Ba2Ga6PdPt (R-3m, no. 166)
functional: HISS
density of states within about 0.4 eV of the Fermi level: 0.189 states/eV per atom

In2MgSr2 (P4/mbm, no. 127)
functional: PBEsol
bulk modulus: 31 GPa

Ta5WTiC7 (R3m), Nb substituting for Ta (site 5 of 5), 5% Nb
functional: PBEsol
remark: doubtful: the cell may not be fully relaxed
density of states within about 0.4 eV of the Fermi level: 0.327 states/eV per atom

TaRh3 (P63/mmc), (0001) surface, 8.8 Å film
functional: r²SCAN+SOC
density of states within about 0.2 eV of the Fermi level: 1.180 states/eV per atom

Ag5Al9Pd (R3, no. 146)
functional: PET-MAD-S 1.6 (machine-learned potential)
shear modulus (Hill average): 37.49 GPa
Young's modulus (Hill average): 99.27 GPa
highest zone-centre vibration of the computed cell: 323.9 cm⁻¹
energy of mixing from Ag2Al3 and Pd2Al3 in the P-3m1 structure: -9.047 meV/atom
Poisson's ratio (Hill average): 0.324
longitudinal speed of sound in a polycrystal: 5.044 km/s

beta-lutetium pyrosilicate, S_O (site 3 of 3), 1 out of 28
functional: r2SCAN
remark: doubtful: the cell isn't fully relaxed
substitution energy: 4.16 eV

Co2La6Ni (P-31m, no. 162)
functional: AM05
remark: doubtful: it includes the strain energy of another functional's geometry
formation energy: -0.01 eV/atom

Ga3PSb2 (P3m1, no. 156), (11-20) facet, 8.3-Å-thick slab
functional: PBEsol
ionization potential: 4.75 eV